Computed values

Within BLYP, a neutral P interstitial in InGa4P2Sb3 (R3m) (30-atom cell) is found to have a density of states within about 0.4 eV of the Fermi level of 0.135 states/eV per atom.
Co6 Hf1 Si6 Zr2 (I4/mmm, tetragonal) was studied in LDA+SOC, where its density of states within about 0.4 eV of the Fermi level equals 0.594 states/eV per atom.
A neutral C-on-Al antisite (15-fold site) in Ta3CrAl2C2 (P3m1) (32-atom cell) was studied in BEEF-vdW, where its density of states within about 0.4 eV of the Fermi level equals 0.490 states/eV per atom.
Within DFT-HSE06, a neutral Rh-on-vanadium antisite (Rh_V) in Hf2 Rh1 V3 (R3̄m, rhombohedral) (24-atom cell) is found to have a density of states within about 0.4 eV of the Fermi level of 0.578 states/eV per atom.